DFT results

Calculations on TiNbSi2 (Cmmm) (-1.2% biaxial strain in the (001) plane) with GGA-PBEsol yield a longest distance from Si to its first shell of neighbours of 2.953 Å and a strain normal to the (001) plane of 1.221 %. Calculations on LuSc₂N₃ (Immm) (+2.4% strain along [001], no Poisson relaxation) with r²SCAN (remark: without LO-TO splitting) yield a highest zone-center phonon frequency of 543 cm-1.